Simulation summary

With PBEsol, we obtain for Y replacing In (YIn) in zinc-blende InN (1 in every 16 substituted) a substitution energy of -2.94 eV. Calculations on a (100) film of CoSn2 (about 13 Å thick) with r2SCAN yield a work function of 4.37 eV. With AM05, we obtain for AlInN2(010) surface (space group Pna21, #33) (t_film = 6.6 Å) an electron affinity of 3.92 eV. With HISS, we obtain for Hf2Si(100) surface (space group I4/mcm, #140) (t_film = 9.8 Å) a work function of 2.77 eV. With r2SCAN, we obtain for Nb3Ge2(100) surface (space group P4/mbm, #127) (t_film = 3.4 Å) a mean distance to the nearest neighbour of 2.706 Å, a distance between the film's outermost nuclei of 2.275 Å and a shortest distance between two atoms of 2.678 Å. Calculations on Sc5MgSe6 (space group C2/m, #12) with r2SCAN yield a computed band gap of 0.00 eV. Calculations on Ga replacing Sn (GaSn) in cubic antiperovskite SnBa3N (1 in every 8 substituted) with PBEsol yield a density of states within about 0.4 eV of the Fermi level of 1.079 states/eV per atom. Calculations on a 2D form of Ta2Te3 with r2SCAN yield a lattice constant a of 3.488 Å, a lattice constant b of 20.60 Å and a height between the outermost atoms of 4.855 Å. With PBEsol, we obtain for Be2Ge2PAs3 (space group C2, #5) a mean electron mass of 0.31 electron masses. Calculations on CdZn5Mg2Se8 (space group I-4m2, #119) (far configuration) with HSE06 yield a lattice constant a of 8.217 Å, a lattice constant c of 23.34 Å and a shortest distance between the two Cd atoms of 7.137 Å. With HSE12s, we obtain for VCrRbCl6(11-20) surface (space group P312, #149) (t_film = 6.2 Å) a largest spin moment on one atom of 3.546 μB. With r2SCAN, we obtain for Pt replacing Co (PtCo) in ZnNi2Co (space group I4/mmm, #139) (1 in every 8 substituted) a density of states within about 0.4 eV of the Fermi level of 0.720 states/eV per atom, a spin polarisation near the Fermi level of -58.95 % and a largest spin moment on one atom of 2.038 μB.